[HSE06] Ag2MgSiTe4 (space group I-4): mass density = 5.155 g/cc, mean distance to the closest neighbouring atom = 2.631 Å, lattice parameter a = 6.385 Å, lattice constant c = 12.30 Å, avg. NN distance at the Mg site (4 neighbors) = 2.788 Å